First-principles data

- single Nb adatom on a free-standing pristine 1H-MoSe2 monolayer, where it lands, in a periodic sheet of 81 atoms: r2SCAN+rVV10 ε_HOMO relative to E_vac on the atom's side -4.29 eV, LUMO energy relative to the vacuum level on the atom's side -3.64 eV
- one Zn atom on free-standing pristine monolayer 1H-WS2, where it lands, in a periodic sheet of 81 atoms: r2SCAN+rVV10 ε_HOMO relative to E_vac on the atom's side -5.81 eV, LUMO energy relative to the vacuum level on the atom's side -4.00 eV
- one Co atom on free-standing monolayer h-BN with a 21.8° tilt boundary of pentagons and heptagons, with N-N bonds, where it lands from above, in a periodic sheet of 96 atoms: r2SCAN+rVV10 (remark: the cell has a second, opposite boundary) ε_HOMO relative to E_vac on the atom's side -3.94 eV, LUMO energy relative to the vacuum level on the atom's side -2.29 eV
- Ir adatom on a free-standing 1T-HfS2 monolayer containing a single top-layer S vacancy, where it lands from above, in a periodic sheet of 47 atoms: r2SCAN+rVV10 ε_HOMO relative to E_vac on the atom's side -6.60 eV, LUMO energy relative to the vacuum level on the atom's side -6.17 eV
- single W adatom on a free-standing pristine 1H-MoTe2 monolayer, where it lands, in a periodic sheet of 63 atoms: HSE06+rVV10 on r2SCAN+rVV10 geometries ε_HOMO relative to E_vac on the atom's side -4.74 eV, LUMO energy relative to the vacuum level on the atom's side -3.88 eV
- single Ti adatom on free-standing pristine monolayer h-BN under 4% biaxial tensile strain, where it lands, in a periodic sheet of 72 atoms: HSE06+rVV10 on r2SCAN+rVV10 geometries ε_HOMO relative to E_vac on the atom's side -3.54 eV, LUMO energy relative to the vacuum level on the atom's side -1.77 eV
- single Au adatom on free-standing pristine monolayer h-BN under 2% biaxial tensile strain, where it lands, in a periodic sheet of 72 atoms: r2SCAN+rVV10 ε_HOMO relative to E_vac on the atom's side -5.33 eV, LUMO energy relative to the vacuum level on the atom's side -3.89 eV
- Pd single atom + V_Te(top) in free-standing 1H-MoTe2 monolayer, where it lands from above, in a periodic sheet of 62 atoms: r2SCAN+rVV10 ε_HOMO relative to E_vac on the atom's side -5.03 eV, LUMO energy relative to the vacuum level on the atom's side -4.06 eV
- one Rh atom on free-standing monolayer h-BN with a single N vacancy, where it lands from above, in a periodic sheet of 71 atoms: HSE06+rVV10 on r2SCAN+rVV10 geometries ε_HOMO relative to E_vac on the atom's side -5.86 eV, LUMO energy relative to the vacuum level on the atom's side -1.93 eV
- Cu single atom + V_Se(top) in free-standing 1H-WSe2 monolayer, where it lands from above, in a periodic sheet of 80 atoms: HSE06+rVV10 on r2SCAN+rVV10 geometries ε_HOMO relative to E_vac on the atom's side -4.87 eV, LUMO energy relative to the vacuum level on the atom's side -4.00 eV
- one Cr atom on free-standing monolayer h-BN with a single B vacancy whose 3 rim atoms are replaced by O, where it lands, in a periodic sheet of 71 atoms: HSE06+rVV10 on r2SCAN+rVV10 geometries ε_HOMO relative to E_vac on the atom's side -3.34 eV, LUMO energy relative to the vacuum level on the atom's side -1.72 eV
- single Nb adatom on a free-standing pristine 1T-PtSe2 monolayer, where it lands, in a periodic sheet of 48 atoms: HSE06+rVV10 on r2SCAN+rVV10 geometries ε_HOMO relative to E_vac on the atom's side -5.34 eV, LUMO energy relative to the vacuum level on the atom's side -4.55 eV